Simulation summary

ZnO (zinc oxide) [P63mc, hexagonal], wurtzite structure, under a constant hydrostatic pressure of 4 GPa, in tension along [0001], other stresses relaxed, stress and strain counted from the hydrostatic state by DFT-r2SCAN => transverse strain (perpendicular to the load and to [2-1-10], at 1% tensile strain) -0.4 %, transverse strain (perpendicular to the load and to [2-1-10], at 2.5% tensile strain) -0.9 %, transverse strain (perpendicular to the load and to [2-1-10], at 5% tensile strain) -1.8 %, transverse strain (perpendicular to the load and to [2-1-10], at 7.5% tensile strain) -2.6 %, transverse strain (perpendicular to the load and to [2-1-10], at 10% tensile strain) -3.3 %, transverse strain (perpendicular to the load and to [2-1-10], at 12.5% tensile strain) -4.0 %
SiO2 [P41212], α-cristobalite structure, in tension along [001], other stresses relaxed by DFT-r2SCAN (remark: past the first instability in r2SCAN) => transverse strain (along [100], at 30% tensile strain) -2.8 %, transverse strain (along [100], at 32.5% tensile strain) -3.5 %, transverse strain (along [100], at 35% tensile strain) -4.1 %, transverse strain (along [100], at 37.5% tensile strain) -4.7 %, transverse strain (along [100], at 40% tensile strain) -5.2 %, transverse strain (along [100], at 42.5% tensile strain) -5.7 %
IrAl3 [P63/mmc, hexagonal], Na3As-type structure, in tension along [10-10], other stresses relaxed by DFT-r2SCAN => transverse strain (along [-12-10], at 13.1% tensile strain) -5.8 %, transverse strain (along [-12-10], at 13.4% tensile strain) -6.4 %, transverse strain (along [-12-10], at 13.8% tensile strain) -6.8 %, transverse strain (along [-12-10], at 15% tensile strain) -8.8 %
HfC (hafnium carbide) [Fm-3m, cubic], in tension along [100], other stresses relaxed by DFT-r2SCAN => transverse strain (along [010], at 1% tensile strain) -0.2 %, transverse strain (along [010], at 2.5% tensile strain) -0.4 %, transverse strain (along [010], at 5% tensile strain) -0.8 %, transverse strain (along [010], at 7.5% tensile strain) -1.1 %
Si3N4 (silicon nitride) [P31c, trigonal], α-Si3N4-type structure, in tension along [0001], other stresses relaxed by DFT-r2SCAN => transverse strain (perpendicular to the load and to [1-100], at 1% tensile strain) -0.2 %, transverse strain (perpendicular to the load and to [1-100], at 2.5% tensile strain) -0.5 %, transverse strain (perpendicular to the load and to [1-100], at 5% tensile strain) -1.1 %, transverse strain (perpendicular to the load and to [1-100], at 7.5% tensile strain) -1.6 %, transverse strain (perpendicular to the load and to [1-100], at 10% tensile strain) -2.2 %, transverse strain (perpendicular to the load and to [1-100], at 12.5% tensile strain) -2.7 %
Ru [Fm-3m], in tension along [211], other stresses relaxed by DFT-r2SCAN (remark: past the first instability in r2SCAN) => transverse strain (along [01-1], at 20% tensile strain) -3.9 %, transverse strain (along [01-1], at 21.2% tensile strain) -4.1 %, transverse strain (along [01-1], at 22.5% tensile strain) -4.2 %
NbC (niobium carbide) [Fm-3m, cubic], in tension along [110], other stresses relaxed by DFT-r2SCAN => transverse strain (along [001], at 1% tensile strain) -0.1 %, transverse strain (along [001], at 2.5% tensile strain) -0.3 %, transverse strain (along [001], at 5% tensile strain) -0.7 %, transverse strain (along [001], at 7.5% tensile strain) -1.1 %
Pt (platinum) [Fm-3m, cubic], in tension along [100], other stresses relaxed by DFT-r2SCAN (remark: a lower, probably false magnetic state was set aside; past the first instability in r2SCAN) => transverse strain (along [010], at 22.5% tensile strain) -5.7 %, transverse strain (along [010], at 25% tensile strain) -6.0 %, transverse strain (along [010], at 27.5% tensile strain) -6.4 %, transverse strain (along [010], at 30% tensile strain) -6.7 %, transverse strain (along [010], at 32.5% tensile strain) -6.9 %, transverse strain (along [010], at 35% tensile strain) -7.2 %
MgF2 (magnesium fluoride) [P42/mnm, tetragonal], rutile-type structure, in tension along [001], other stresses relaxed by DFT-r2SCAN => transverse strain (perpendicular to the load and to [100], at 1% tensile strain) -0.3 %, transverse strain (perpendicular to the load and to [100], at 2.5% tensile strain) -0.7 %, transverse strain (perpendicular to the load and to [100], at 5% tensile strain) -1.3 %, transverse strain (perpendicular to the load and to [100], at 7.5% tensile strain) -2.0 %, transverse strain (perpendicular to the load and to [100], at 10% tensile strain) -2.5 %, transverse strain (perpendicular to the load and to [100], at 12.5% tensile strain) -3.1 %
ZnSe (zinc selenide) [F-43m, cubic], in tension along [110], other stresses relaxed by DFT-r2SCAN => transverse strain (along [001], at 15% tensile strain) -10.0 %, transverse strain (along [001], at 17.5% tensile strain) -11.8 %, transverse strain (along [001], at 20% tensile strain) -13.8 %, transverse strain (along [001], at 22.5% tensile strain) -15.7 %, transverse strain (along [001], at 25% tensile strain) -17.6 %, transverse strain (along [001], at 27.5% tensile strain) -19.4 %
PtAl2 [Fm-3m], fluorite-type structure, under a constant hydrostatic pressure of 4 GPa, in tension along [111], other stresses relaxed, stress and strain counted from the hydrostatic state by DFT-r2SCAN (remark: past the first instability in r2SCAN) => transverse strain (perpendicular to the load and to [1-10], at 30% tensile strain) -9.0 %, transverse strain (perpendicular to the load and to [1-10], at 32.5% tensile strain) -9.3 %, transverse strain (perpendicular to the load and to [1-10], at 33.8% tensile strain) -9.5 %, transverse strain (perpendicular to the load and to [1-10], at 35% tensile strain) -9.6 %, transverse strain (perpendicular to the load and to [1-10], at 36.2% tensile strain) -9.8 %, transverse strain (perpendicular to the load and to [1-10], at 37.5% tensile strain) -10.3 %
W (tungsten) [Im-3m, cubic], ordered alloy with Mg substituting for 1 of 16 W atoms, neutral W15Mg cell of symmetry Pm-3m, in tension along [100], other stresses relaxed by DFT-r2SCAN => transverse strain (along [010], at 1% tensile strain) -0.3 %, transverse strain (along [010], at 2.5% tensile strain) -0.7 %, transverse strain (along [010], at 5% tensile strain) -1.4 %, transverse strain (along [010], at 7.5% tensile strain) -2.1 %, transverse strain (along [010], at 10% tensile strain) -2.9 %, transverse strain (along [010], at 12.5% tensile strain) -3.7 %
AlN (aluminum nitride) [P63mc, hexagonal], ordered alloy with Bi substituting for 1 of 8 N atoms, wurtzite structure, neutral Al8N7Bi cell of symmetry P3m1, in tension along [0001], other stresses relaxed by DFT-r2SCAN => transverse strain (along [2-1-10], at 10% tensile strain) -1.6 %
HfN (hafnium nitride) [Fm-3m, cubic], in tension along [110], other stresses relaxed by DFT-r2SCAN (remark: past the first instability in r2SCAN) => transverse strain (along [001], at 35% tensile strain) -5.6 %, transverse strain (along [001], at 37.5% tensile strain) -6.0 %, transverse strain (along [001], at 40% tensile strain) -6.3 %, transverse strain (along [001], at 42.5% tensile strain) -6.5 %, transverse strain (along [001], at 45% tensile strain) -6.8 %
Mo [Im-3m], ordered alloy with Sn on 1 of 16 Mo sites, neutral Mo15Sn cell of symmetry Pm-3m, in tension along [100], other stresses relaxed by DFT-r2SCAN => transverse strain (along [010], at 15% tensile strain) -4.6 %, transverse strain (along [010], at 17.5% tensile strain) -5.5 %
NiGe (nickel germanide) [Pnma, orthorhombic], MnP-type structure, axes b < a < c, in tension along [100], other stresses relaxed by DFT-r2SCAN => transverse strain (perpendicular to the load and to [010], at 15% tensile strain) 0.0 %, transverse strain (perpendicular to the load and to [010], at 17.5% tensile strain) -0.3 %, transverse strain (perpendicular to the load and to [010], at 20% tensile strain) -0.5 %, transverse strain (perpendicular to the load and to [010], at 22.5% tensile strain) -0.9 %, transverse strain (perpendicular to the load and to [010], at 24% tensile strain) -1.2 %, transverse strain (perpendicular to the load and to [010], at 25% tensile strain) -1.4 %
CoAl (cobalt aluminide) [Pm-3m, cubic], in tension along [100], other stresses relaxed by DFT-r2SCAN (remark: run without spin, though a magnetic state lies lower at the highest stress) => transverse strain (along [010], at 15% tensile strain) -4.2 %, transverse strain (along [010], at 17.5% tensile strain) -5.0 %, transverse strain (along [010], at 20% tensile strain) -5.7 %, transverse strain (along [010], at 22.5% tensile strain) -6.4 %, transverse strain (along [010], at 25% tensile strain) -7.0 %
TaAl3 [I4/mmm], D022 structure, under a constant hydrostatic pressure of 8 GPa, in tension along [100], other stresses relaxed, stress and strain counted from the hydrostatic state by DFT-r2SCAN (remark: past the first instability in r2SCAN) => transverse strain (along [010], at 13.8% tensile strain) -5.8 %, transverse strain (along [010], at 14.5% tensile strain) -6.3 %, transverse strain (along [010], at 15% tensile strain) -7.0 %, transverse strain (along [010], at 15.3% tensile strain) -7.4 %, transverse strain (along [010], at 15.6% tensile strain) -7.8 %, transverse strain (along [010], at 16.2% tensile strain) -18.0 %
Ni3Sn4 [C2/m, monoclinic], Ni3Sn4-type structure, axes b < c < a, β = 105°, in tension along [001], other stresses relaxed by DFT-r2SCAN => transverse strain (perpendicular to the load and to [010], at 1% tensile strain) -0.3 %, transverse strain (perpendicular to the load and to [010], at 2.5% tensile strain) -0.6 %, transverse strain (perpendicular to the load and to [010], at 5% tensile strain) -1.1 %, transverse strain (perpendicular to the load and to [010], at 7.5% tensile strain) -1.5 %, transverse strain (perpendicular to the load and to [010], at 8.8% tensile strain) -1.6 %, transverse strain (perpendicular to the load and to [010], at 10% tensile strain) -1.8 %
MoSi2 (molybdenum disilicide) [P6222, hexagonal], C40 structure, in tension along [2-1-10], other stresses relaxed by DFT-r2SCAN (remark: treated as a metal, though r2SCAN gives it a small gap) => transverse strain (perpendicular to the load and to [0001], at 15% tensile strain) -0.3 %, transverse strain (perpendicular to the load and to [0001], at 17.5% tensile strain) -0.3 %, transverse strain (perpendicular to the load and to [0001], at 20% tensile strain) -0.2 %, transverse strain (perpendicular to the load and to [0001], at 22.5% tensile strain) 0.0 %
BAs (boron arsenide) [F-43m, cubic], in tension along [221], other stresses relaxed by DFT-r2SCAN => transverse strain (perpendicular to the load and to [1-10], at 1% tensile strain) -0.2 %, transverse strain (perpendicular to the load and to [1-10], at 2.5% tensile strain) -0.4 %, transverse strain (perpendicular to the load and to [1-10], at 5% tensile strain) -0.8 %, transverse strain (perpendicular to the load and to [1-10], at 7.5% tensile strain) -1.1 %, transverse strain (perpendicular to the load and to [1-10], at 10% tensile strain) -1.4 %, transverse strain (perpendicular to the load and to [1-10], at 12.5% tensile strain) -1.8 %
BeTe (beryllium telluride) [F-43m, cubic], in tension along [100], other stresses relaxed by DFT-r2SCAN (remark: past the first instability in r2SCAN) => transverse strain (perpendicular to the load and to [010], at 30% tensile strain) -3.6 %, transverse strain (perpendicular to the load and to [010], at 32.5% tensile strain) -3.6 %, transverse strain (perpendicular to the load and to [010], at 35% tensile strain) -3.5 %, transverse strain (perpendicular to the load and to [010], at 37.5% tensile strain) -3.5 %, transverse strain (perpendicular to the load and to [010], at 40% tensile strain) -3.3 %, transverse strain (perpendicular to the load and to [010], at 42.5% tensile strain) -3.2 %
TiN [Fm-3m], ordered alloy with Co on 1 of 8 Ti sites, neutral Ti7CoN8 cell of symmetry Fm-3m, in tension along [100], other stresses relaxed by DFT-r2SCAN => transverse strain (along [010], at 15% tensile strain) -2.3 %, transverse strain (along [010], at 17.5% tensile strain) -2.6 %, transverse strain (along [010], at 20% tensile strain) -2.9 %
InAs [F-43m], under a constant hydrostatic pressure of 8 GPa, in tension along [100], other stresses relaxed, stress and strain counted from the hydrostatic state by DFT-r2SCAN => transverse strain (along [010], at 1% tensile strain) -0.4 %, transverse strain (along [010], at 2.5% tensile strain) -1.0 %, transverse strain (along [010], at 5% tensile strain) -2.0 %, transverse strain (along [010], at 7.5% tensile strain) -2.9 %, transverse strain (along [010], at 10% tensile strain) -3.8 %, transverse strain (along [010], at 12.5% tensile strain) -4.6 %